DFT results

HSE06 gives the O_C defect in 3C-SiC (3C polytype, charge +1, spin 1/2, about Td symmetry, nucleus: C with 4 Si at 1.88 to 1.89 Å, 4.66 Å from the atom with the most spin, mean of 12 alike) (remark: the cell is far too small for this state) an isotropic ¹³C hyperfine coupling a of 19.1 MHz, an axial ¹³C hyperfine coupling b (A∥ = a + 2b) of 0.03 MHz, a net spin on the atom (in its Voronoi cell) of 0.003 electrons and a net s spin on the atom (in its PAW sphere) of 0.003 electrons.